Simulation summary

monoclinic LaMoO4F (lanthanum fluoride molybdate) in No. 14 by r2SCAN => electron effective mass at 7° from [10−1] 2.9 m_0, electron effective mass at 8° from [101] 3.0 m_0, m_e*[010] 39 m_0